Calculated properties

At the PBEsol with spin–orbit coupling + Landauer transport level, the boron-containing Σ = 3 (112)[1-10] symmetrical tilt boundary in face-centred cubic Ir (interstitial, 5.52 solute atoms/nm²) (remark: the same calculation in r2SCAN missed its lab check on pure metals' clean boundaries; may not be converged) shows a segregation-induced change in GB specific resistance of -0.048 fΩ m², a RA product of 0.553 fΩ m², a R̄ of 51.3 % and an area-normalized Landauer conductance of 0.9273 ×10¹⁵ S/m². At the r²SCAN + Landauer transport level, Mn at the (10-12)[1-210] symmetric tilt grain boundary in hcp Ru (substituting for Ru, 2.92 solute atoms per nm²) (remark: this method missed its lab check on pure metals' clean boundaries; what a magnetic solute adds depends strongly on the functional; the functionals differ on the solute's moment; may not be converged) shows a segregation-induced change in GB specific resistance of -0.002 fΩ m², a RA product of 0.542 fΩ m², a R̄ of 48.5 % and an area-normalized Landauer conductance of 0.8950 ×10¹⁵ S/m². According to r²SCAN + Landauer transport, Al-site Ru in the asymmetrical (1 -4 1)/(-11 -4 5) GB (Σ27, 35.4°) of RuAl with the CsCl structure (minimum-energy configuration among those tested, 1.77 antisite atoms/nm²) (remark: this method missed its lab check on pure metals' clean boundaries; includes any change in the boundary's own structure; without spin, though a magnetic state lies lower) has a segregation-induced change in GB specific resistance of 0.22 fΩ m². At the LAK + Landauer transport level, O at the Σ17 (410)[001] symmetric tilt grain boundary in fcc Cu (interstitial, 3.79 solute atoms/nm²) (remark: the same calculation in r2SCAN missed its lab check on pure metals' clean boundaries; may not be converged) shows a segregation-induced change in GB specific resistance of 0.547 fΩ m², a RA product of 0.680 fΩ m², a R̄ of 43.5 % and an area-normalized Landauer conductance of 0.6401 ×10¹⁵ S/m². According to r²SCAN + Landauer transport, grain-boundary Si in bcc Mo (Σ5 (001) twist) (substitutional solute on the Mo site, 1.01 atoms nm⁻²) (remark: this method missed its lab check on pure metals' clean boundaries; may not be converged) has a segregation-induced change in GB specific resistance of 0.020 fΩ m², a RA product of 1.14 fΩ m², a R̄ of 58.4 % and an area-normalized Landauer conductance of 0.5137 ×10¹⁵ S/m². At the PBEsol + Landauer transport level, sulfur at a Σ5 coincidence-site-lattice symmetric tilt boundary in fcc Rh, (210) plane and [001] tilt axis (interstitial, 1.24 solute atoms/nm²) (remark: the same calculation in r2SCAN missed its lab check on pure metals' clean boundaries; may not be converged) shows a segregation-induced change in GB specific resistance of 0.037 fΩ m², a RA product of 0.355 fΩ m², a R̄ of 45.3 % and an area-normalized Landauer conductance of 1.278 ×10¹⁵ S/m². According to PBEsol + Landauer transport, sulfur replacing nickel at a Σ5 (210)[001] symmetrical tilt boundary in CsCl-structured NiAl (2.73 solutes per nm² of boundary) (remark: the same calculation in r2SCAN missed its lab check on pure metals' clean boundaries; the solute changed the boundary's structure; may not be converged) has a segregation-induced change in GB specific resistance of 0.341 fΩ m², a RA product of 1.12 fΩ m², a R̄ of 53.5 % and an area-normalized Landauer conductance of 0.4756 ×10¹⁵ S/m².